Within r²SCAN+D3(BJ)-ATM, ordered HfSn0.5Si0.5O4 [I-4m2] ((100)-plane biaxial strain: +4.5%) is found to have a theoretical band gap of 3.42 eV.